Simulation summary

Calculations on splitting of CH3OH* into CH3* and OH* on the (110) face of molybdenum with preadsorbed oxygen at 8.0 × 10¹⁴ cm⁻² (lateral cell area: 1.12 nm²) with harmonic transition-state theory on optB88-vdW//rev-vdW-DF2 (remark: the same calculation in rev-vdW-DF2 missed its lab check on clean surfaces' barriers; any barrier to entering the layer is left out) yield a log10 of the reactive sticking coefficient at 300 °C, neglecting site blocking by the layer of -3.6.
With G0W0@ωB97X-D3(BJ)//ωB97X-D3(BJ), we obtain for gaseous CrO2Cl (name: chlorodioxochromium) (remark: not checked against measurements) a binding energy of occupied level 13 counted down from the HOMO, degenerate levels counted once of 14.8 eV, a binding energy of occupied level 14 counted down from the HOMO, degenerate levels counted once of 15.3 eV, a binding energy of occupied level 15 counted down from the HOMO, degenerate levels counted once of 15.5 eV, a binding energy of occupied level 16 counted down from the HOMO, degenerate levels counted once of 25.5 eV, a binding energy of occupied level 17 counted down from the HOMO, degenerate levels counted once of 29.2 eV and a binding energy of occupied level 18 counted down from the HOMO, degenerate levels counted once of 29.8 eV.
With HISS, we obtain for an Al monovacancy paired with a substitutional Ca impurity at the Al site in aluminium nitride (overall spin moment 1 μB when the defect charge is -1, 2 μB when it is -2, metastable arrangement when it is -2) (remark: the pair isn't bound at some charges) a ΔQ in the one-dimensional configuration coordinate diagram (-1/-2) of 2.13 amu^½ Å and a maximum ionic displacement between the -1 and -2 charge states of 0.23 Å.
With HISS, we obtain for oxygen interstitial close to the amorphous Al2O3/amorphous In3GaZn2O8 interface (in a-Al2O3, 2.3 Å from interface 1, bonded to 2 O when q = +2 and to 1 Al + 1 In + 1 Zn when q = -2) (remark: one site in one model; a metastable level in HSE06; the defect moves or rebonds away from this site; its depth differs with its charge; the same calculation in HSE06 missed its lab check) an ε(0/-1) − E_VBM, a-In3GaZn2O8 of 2.27 eV.
With DFT-r2SCAN, we obtain for a Zn atom (neighbours O at 1.89 and 1.95 Å; nearest metal Zn at 2.65 Å; 2.07 Å from the defect) with the most spin in its sphere at an O vacancy holding one H (charge 0; as H on metal; the missing O was bonded to 4 Zn; nearest metals Zn at 1.9 Å, Zn at 2.0 Å, Zn at 2.1 Å, Zn at 2.4 Å and Zn at 3.6 Å) in a-Ga-Zn-O (cation ratio Ga:Zn = 1:5) (remark: a learned potential made the glass; this form is never the stable one in HSE06) an integrated s spin density within the atom's PAW sphere of 0.095 electrons, a p-projected spin density integrated over the atomic PAW sphere of 0.065 electrons and an on-site d spin population (PAW sphere) of 0.008 electrons.
With HSE06 on r²SCAN+rVV10 geometries, we obtain for La–Si co-doped polar o-phase HfO2 (Pca2_1) with La on 12.5% and Si on 6.25% of cation sites, compensated by vacancies on 3.12% of O sites (no applied stress, one quasirandom Hf26La4Si2O62 supercell, lowest-energy route found for polarity inversion of 32 f.u., path unconstrained) (remark: not checked against measurements; its saddle is one of uniform reversal) a polarisation switching barrier of 50.8 meV per formula unit.
Calculations on a substitutional Zn impurity at the In site paired with a substitutional Si impurity at the In site in bixbyite diindium trioxide (No. 206) (charge +1, spin 1/2, on the In site with 6 O at a mean 2.19 Å and the In site with 6 O at a mean 2.19 Å, about C1 symmetry, nucleus: In with 5 O at 2.09 to 2.19 Å, 4.31 Å from the atom with the most spin) with DD-PBE0 on HSE06 geometries (remark: a lower, rearranged state exists) yield a NQCC of ¹¹⁵In of 284 MHz and a N↑ − N↓ in the atom's Voronoi cell of -0.001 electrons.
With r²SCAN+rVV10, we obtain for the band of the antisymmetric Hf-O stretch of OH bonded to two Hf (the lower in wavenumber of 2 such; one mode per cell) at the reacting site before the step O-HfCl3* + H2O → O-HfCl2(OH)* + HCl (earlier: HfCl4 binds at O-H and loses Cl as HCl) on a-HfO2 with 6.7 surface OH sites per nm² (A_cell = 1.2 nm²) (remark: one small patch, and a learned potential made the glass) an average length of the stretching bonds of 2.122 Å and a bond-projected interatomic force constant in Cartesian coordinates of 8.2 eV/Å².
With DFT-r2SCAN, we obtain for a Ga dangling bond (backed by two As and one O) near the interface of Al2O3 on cation-terminated In0.5Ga0.5As(001) (0.5 Å into the In0.5Ga0.5As from interface 1, the upper cation-terminated (001) face of In0.5Ga0.5As against Al2O3, total charge 0, reaction: Ga-H + H2O → Ga-OH + H2) (remark: one path at one site in one model; the products have a lower arrangement; not checked against measurements) a reverse barrier of 1.17 eV and an energy of the final state relative to the initial state of 0.00 eV.
Calculations on an ordered monolayer of the thiol C8H18S (R-SH → RS* + H*, R = octyl, H* on a surface anion) on pristine (110) surface of rutile GeO2 with BEEF-vdW on rev-vdW-DF2 geometries (remark: not checked against measurements; sensitive to the slab's thickness; a small difference, which magnifies errors; at one density or more, not every molecule is bonded to the surface; at one density or more, protons moved, so the layer isn't quite the equation's product) yield an energy change per molecule added on taking the packing density from 3.74 to 4.20 per nm² (negative if energy is released) of -2.6 eV.
Calculations on the elementary step MoOCl4* → MoOCl3* + Cl* on the Si termination of Mo3Si(110) at 17.7 nm⁻² Mo precoverage (lateral cell area: 1.35 nm²) with harmonic transition-state theory on RPBE//rev-vdW-DF2 (remark: an adsorbed state may be short-lived; it may split as it lands; may be too fast, as any rise to the separated fragments isn't counted) yield a decadic logarithm of the forward rate coefficient in s⁻¹ at 200 °C of 10.4, a decadic logarithm of the forward rate coefficient in s⁻¹ at 300 °C of 10.8 and a decadic logarithm of the forward rate coefficient in s⁻¹ at 400 °C of 11.1.
Calculations on a single Cl atom inserted into amorphous Ru72B28 (in one cell, at the most stable site, with nearby atoms Ru 2.32, Ru 2.40, Ru 2.41, Ru 2.49, Ru 2.91, Ru 2.92, Ru 2.93 Å away, without zero-point energy) with DFT-r2SCAN (remark: not checked against measurements; a site's energy may be too low, if the glass itself settled; a cell of the glass isn't fully settled; a most stable site has a host atom moved to another place, and a lower one may have been missed; a learned potential made the glass) yield a solution energy E_sol at the lowest-energy site (per atom, referenced to Cl2 gas) of 1.87 eV.